Calculated properties

With BLYP, we obtain for BaCu2HfS4 (space group I222) a harmonic average of the effective mass of holes over crystal directions of 0.653 m_e. With r²SCAN+rVV10, we obtain for Th3S3H3IBr2 (space group Cm) (remark: doubtful) a harmonic average of the effective mass of holes over crystal directions of 1.101 m_e. With TASK, we obtain for GaAlB2P4 (space group Amm2) a harmonic average of the effective mass of holes over crystal directions of 0.268 m_e. Calculations on MgCd2S3 (space group P3m1) ((0001) plane strained biaxially by +3.6%) with GLLB-SC yield a harmonic average of the effective mass of holes over crystal directions of 0.605 m_e. With PBEsol, we obtain for AcSBr (space group P4/nmm) a harmonic average of the effective mass of holes over crystal directions of 0.849 m_e, a modulus of rigidity (Hill average) of 18.06 GPa, a VRH Young's modulus of 48.45 GPa, a single-crystal elastic constant C11 of 75.68 GPa and a single-crystal elastic constant C12 of 52.97 GPa. With TASK, we obtain for BiSb3P4Te4 (space group P1) a harmonic average of the effective mass of holes over crystal directions of 0.465 m_e. With r2SCAN, we obtain for RbGaGeCl6 (space group P312) (remark: doubtful) a harmonic average of the effective mass of holes over crystal directions of 7.295 m_e. With PBEsol, we obtain for Sr2AgO2Cl (space group R-3m) (remark: doubtful) a harmonic average of the effective mass of holes over crystal directions of 5.097 m_e. With r2SCAN, we obtain for BSiAsN4 (space group R3) a harmonic average of the effective mass of holes over crystal directions of 1.301 m_e. With HLE16, we obtain for Al2BPAs2 (space group P3m1) a harmonic average of the effective mass of holes over crystal directions of 0.283 m_e. With MS0, we obtain for FrInTe2 (space group P6_3/mmc) a harmonic average of the effective mass of holes over crystal directions of 0.504 m_e. With PBEsol, we obtain for Li2SrGeSe2S2 (space group Fmm2) a harmonic average of the effective mass of holes over crystal directions of 0.679 m_e, a modulus of rigidity (Hill average) of 21.51 GPa, a VRH Young's modulus of 54.49 GPa, a ν_H of 0.267 and a longitudinal wave velocity of the polycrystalline aggregate of 4.232 km/s. With PBEsol+D3, we obtain for BaPbF4 (space group P4/mmm) a harmonic average of the effective mass of holes over crystal directions of 2.774 m_e, a modulus of rigidity (Hill average) of 24.70 GPa, a VRH Young's modulus of 66.85 GPa, a ν_H of 0.353 and a longitudinal wave velocity of the polycrystalline aggregate of 4.109 km/s. Calculations on InGa5P5As (space group P3m1) with r2SCAN yield a harmonic average of the effective mass of holes over crystal directions of 0.267 m_e. Calculations on Rb2Na2TiSe4 (space group C222) with r²SCAN+D3(BJ)-ATM yield a harmonic average of the effective mass of holes over crystal directions of 1.230 m_e and a highest Gamma-point phonon wavenumber of the calculated cell of 350.2 1/cm. Calculations on SrV2PdSe8 (space group P-3) with vdW-DF-cx (remark: doubtful: the gap is so narrow that the bands may be inverted) yield a harmonic average of the effective mass of holes over crystal directions of 0.865 m_e. With LMBJ, we obtain for Al2STe2 (space group Imm2) (remark: doubtful) a harmonic average of the effective mass of holes over crystal directions of 0.792 m_e. With vdW-DF, we obtain for Cd3ZnS3Te (space group R3m) a harmonic average of the effective mass of holes over crystal directions of 0.259 m_e, a modulus of rigidity (Hill average) of 14.53 GPa, a VRH Young's modulus of 39.77 GPa, a single-crystal elastic constant C11 of 72.18 GPa and a single-crystal elastic constant C12 of 38.08 GPa. Calculations on AsTeCl (space group P63mc) with LDA (VWN) yield a harmonic average of the effective mass of holes over crystal directions of 0.657 m_e. Calculations on CuCd2AlSe4 (space group I-42m) with optB88-vdW yield a harmonic average of the effective mass of holes over crystal directions of 0.447 m_e. Calculations on LuTiNO2 (space group I2_12_12_1) with r2SCAN yield a harmonic average of the effective mass of holes over crystal directions of 0.871 m_e. Calculations on Na6B2AsP3 (space group R3) with mBJ yield a harmonic average of the effective mass of holes over crystal directions of 1.030 m_e. With vdW-DF-cx, we obtain for Cd2Zn4S5Se (space group R3m) a harmonic average of the effective mass of holes over crystal directions of 0.394 m_e. Calculations on Pb3HgTe4 (space group R3m) with PBEsol yield a harmonic average of the effective mass of holes over crystal directions of 0.402 m_e. With r2SCAN, we obtain for K4Ca2Cd2Bi3Sb (space group Fmm2) (remark: doubtful) a harmonic average of the effective mass of holes over crystal directions of 0.261 m_e. Calculations on KTlS (space group P3m1) with LDA yield a harmonic average of the effective mass of holes over crystal directions of 0.927 m_e, a modulus of rigidity (Hill average) of 10.73 GPa, a VRH Young's modulus of 27.95 GPa, a single-crystal elastic constant C11 of 39.32 GPa and a single-crystal elastic constant C12 of 13.95 GPa. With r²SCAN+rVV10, we obtain for Cs6H4IBr (space group C2/m) (remark: doubtful) a harmonic average of the effective mass of holes over crystal directions of 1.356 m_e. Calculations on NbSbO5 (space group P4/n) with PBEsol yield a harmonic average of the effective mass of holes over crystal directions of 3.367 m_e, a modulus of rigidity (Hill average) of 38.30 GPa, a VRH Young's modulus of 91.54 GPa, a single-crystal elastic constant C11 of 94.40 GPa and a single-crystal elastic constant C12 of 8.55 GPa. With PBEsol, we obtain for LuZn2SbSO5 (space group P1) a harmonic average of the effective mass of holes over crystal directions of 0.981 m_e, a modulus of rigidity (Hill average) of 57.10 GPa, a VRH Young's modulus of 151.1 GPa, a ν_H of 0.324 and a longitudinal wave velocity of the polycrystalline aggregate of 5.625 km/s. With PBEsol, we obtain for La2ZnPtO6 (space group R-3) a harmonic average of the effective mass of holes over crystal directions of 1.868 m_e, a modulus of rigidity (Hill average) of 51.66 GPa, a VRH Young's modulus of 140.6 GPa, a single-crystal elastic constant C11 of 254.2 GPa and a single-crystal elastic constant C12 of 157.3 GPa. Calculations on Cu2CaGeS2Te2 (space group Fmm2) with LDA (remark: doubtful) yield a harmonic average of the effective mass of holes over crystal directions of 0.375 m_e. Calculations on Ba4Tl3InBiAs3 (space group Cm) with r2SCAN yield a harmonic average of the effective mass of holes over crystal directions of 0.531 m_e, a modulus of rigidity (Hill average) of 18.07 GPa, a VRH Young's modulus of 45.70 GPa, a highest Gamma-point phonon wavenumber of the calculated cell of 147.7 1/cm, a mixing enthalpy with respect to Cm Ba4Tl3InAs4 and Cm Ba4Tl3InBi4 of 9.808 meV/atom and a ν_H of 0.265.